| compound | case | method | remark | energy relative to AbC AbC stacking [meV per unit cell] |
|---|---|---|---|---|
| bilayer of BiTeI (I-Bi-Te from the bottom) on BiTeI (Te-Bi-I from the bottom) in AbC BcA stacking | sites lettered from the bottom, anions in capitals | HSE06-D3(BJ) on r2SCAN+rVV10 geometries | not checked against measurements; sensitive to the layer spacing, which this method didn't relax | 6.74 |